{"compound": "orthorhombic CuPtAsSe2", "space_group": "Cmc21, No. 36", "method": "r2SCAN", "average Bader charge of Cu [e]": 0.43, "average Bader charge of Pt [e]": -0.09, "average Bader charge of As [e]": 0.40, "average Bader charge of Se [e]": -0.37}
{"compound": "Ca3Cu4Si4", "space_group": "Immm", "method": "r2SCAN", "average Bader charge of Ca [e]": 1.40, "average Bader charge of Cu [e]": -0.47, "average Bader charge of Si [e]": -0.58}
{"compound": "trigonal TbCrTeO6", "space_group": "P-31c, No. 163", "method": "r2SCAN+U", "average Bader charge of Tb [e]": 2.33, "average Bader charge of Cr [e]": 1.89, "average Bader charge of Te [e]": 3.44, "average Bader charge of O [e]": -1.28}
{"compound": "orthorhombic barium lead tin sulfide (BaPb2SnS4)", "space_group": "Imma, No. 74", "method": "r2SCAN+rVV10", "average Bader charge of Ba [e]": 1.44, "average Bader charge of Pb [e]": 1.04, "average Bader charge of Sn [e]": 1.04, "average Bader charge of S [e]": -1.14}
{"compound": "PrCuCd", "space_group": "P-62m", "method": "r2SCAN", "average Bader charge of Pr [e]": 1.36, "average Bader charge of Cu [e]": -0.87, "average Bader charge of Cd [e]": -0.49}
{"compound": "Y4AgO7", "space_group": "C2/m", "method": "r2SCAN", "average Bader charge of Ag [e]": 0.84, "average Bader charge of Y [e]": 2.21, "average Bader charge of O [e]": -1.38}
{"compound": "orthorhombic VPd4Pt3 intermetallic", "space_group": "Pmmn, No. 59", "method": "r2SCAN", "average Bader charge of V [e]": 1.42, "average Bader charge of Pd [e]": -0.07, "average Bader charge of Pt [e]": -0.38}
{"compound": "rhombohedral barium nickel osmium oxide (Ba4NiOs2O12)", "space_group": "R-3m, No. 166", "method": "r2SCAN+U", "average Bader charge of Ba [e]": 1.62, "average Bader charge of Ni [e]": 1.40, "average Bader charge of Os [e]": 2.70, "average Bader charge of O [e]": -1.11}
{"compound": "tetragonal Co4NiIn5 intermetallic", "space_group": "P4/mmm, No. 123", "method": "r2SCAN", "average Bader charge of Co [e]": -0.29, "average Bader charge of Ni [e]": -0.36, "average Bader charge of In [e]": 0.30}
{"compound": "Zn3Sb2(NH3)12S8·2NH3", "space_group": "P-1", "method": "r2SCAN+rVV10", "average Bader charge of Zn [e]": 1.18, "average Bader charge of Sb [e]": 1.67, "average Bader charge of N [e]": -1.19, "average Bader charge of H [e]": 0.41, "average Bader charge of S [e]": -0.94}
{"compound": "W2Pd3Pt4", "space_group": "C2/m", "method": "r2SCAN", "average Bader charge of W [e]": 1.33, "average Bader charge of Pd [e]": -0.18, "average Bader charge of Pt [e]": -0.53}
{"compound": "trigonal silver magnesium iridium chloride (AgMgIrCl6)", "space_group": "P-31c, No. 163", "method": "r2SCAN", "average Bader charge of Ag [e]": 0.67, "average Bader charge of Mg [e]": 1.73, "average Bader charge of Ir [e]": 1.05, "average Bader charge of Cl [e]": -0.58}
{"compound": "orthorhombic HfZr5Zn6 intermetallic", "space_group": "Cmmm, No. 65", "method": "r2SCAN", "average Bader charge of Hf [e]": 1.05, "average Bader charge of Zr [e]": 1.10, "average Bader charge of Zn [e]": -1.09}
{"compound": "CeEuCoH6", "space_group": "F-43m", "method": "r2SCAN", "average Bader charge of Ce [e]": 1.67, "average Bader charge of Eu [e]": 1.39, "average Bader charge of Co [e]": 0.30, "average Bader charge of H [e]": -0.56}
{"compound": "BaMn2Am2O7", "space_group": "I4/mmm", "method": "r2SCAN+U", "average Bader charge of Ba [e]": 1.57, "average Bader charge of Mn [e]": 1.79, "average Bader charge of Am [e]": 2.03, "average Bader charge of O [e]": -1.31}
{"compound": "tetragonal ordered Hf0.5Zr0.5TiP", "space_group": "I4mm, No. 107", "method": "r2SCAN", "average Bader charge of Hf [e]": 1.27, "average Bader charge of Zr [e]": 1.33, "average Bader charge of Ti [e]": 0.77, "average Bader charge of P [e]": -2.07}
{"compound": "cubic rubidium hexachloroplumbate", "space_group": "Fm-3m, No. 225", "method": "r2SCAN+rVV10", "average Bader charge of Rb [e]": 0.89, "average Bader charge of Pb [e]": 1.75, "average Bader charge of Cl [e]": -0.59}
{"compound": "cubic zinc hexafluorozirconate", "method": "r2SCAN", "average Bader charge of Zn [e]": 1.58, "average Bader charge of Zr [e]": 2.91, "average Bader charge of F [e]": -0.75}
{"compound": "tetragonal calcium palladium copper silicide (Ca2Pd3CuSi4)", "space_group": "P-4m2, No. 115", "method": "r2SCAN", "average Bader charge of Ca [e]": 1.41, "average Bader charge of Pd [e]": -1.17, "average Bader charge of Cu [e]": -0.23, "average Bader charge of Si [e]": 0.23}
{"compound": "CaNi4B", "space_group": "P6/mmm", "method": "r2SCAN", "average Bader charge of Ca [e]": 1.34, "average Bader charge of Ni [e]": -0.27, "average Bader charge of B [e]": -0.28}
{"compound": "orthorhombic silver rhodium tin sulfide (AgRhSnS4)", "space_group": "Imma, No. 74", "method": "r2SCAN", "average Bader charge of Ag [e]": 0.46, "average Bader charge of Rh [e]": 0.65, "average Bader charge of Sn [e]": 1.64, "average Bader charge of S [e]": -0.69}
{"compound": "tetragonal barium magnesium gallium germanide (BaMg2GaGe)", "space_group": "I4mm, No. 107", "method": "r2SCAN", "average Bader charge of Ba [e]": 1.20, "average Bader charge of Mg [e]": 1.40, "average Bader charge of Ga [e]": -1.87, "average Bader charge of Ge [e]": -2.12}
{"compound": "cubic ScNbMo4 intermetallic", "space_group": "F-43m, No. 216", "method": "r2SCAN", "average Bader charge of Sc [e]": 1.56, "average Bader charge of Nb [e]": 0.73, "average Bader charge of Mo [e]": -0.57}
{"compound": "hexagonal Th2Ni17 intermetallic", "space_group": "P63/mmc, No. 194", "method": "r2SCAN", "average Bader charge of Th [e]": 1.79, "average Bader charge of Ni [e]": -0.21}